| Crystal | Space group | Method | Result | experiment |
|---|---|---|---|---|
| KSbO3 | R-3 | r2SCANh | computed least direct gap 4.78 eV; computed band gap with spin-orbit coupling 4.57 eV; density 4.55 g/cm³; energy above competing phases 9 meV/atom | - |
| RbPt2Se3 | R-3m | HSE06 | computed least direct gap 1.72 eV | - |
| orthorhombic Na2VO3 | Pnma | HSE06 | computed least direct gap 3.66 eV | - |
| tetragonal InAlSb2 | P-4m2 | r²SCAN | computed least direct gap 0.94 eV | - |
| stannite-type Cu2HgSiTe4 | - | HSE06 | computed least direct gap 0.88 eV; density 6.38 g/cm³; energy above competing phases -19 meV/atom | density = 6.551 g/cm³ (stannite, 300 K, X-ray) |
| ZnNiSi2O6 | C2/c | HSE06 | computed least direct gap 5.27 eV | - |
| triclinic Zr7O11N2 | P1 | HSE06 | computed least direct gap 4.64 eV; density 6.02 g/cm³; energy above competing phases 45 meV/atom | - |
| orthorhombic Sb3AsS6 | Pmc2_1 | HSE06 | computed least direct gap 1.47 eV; computed band gap with spin-orbit coupling 1.43 eV | - |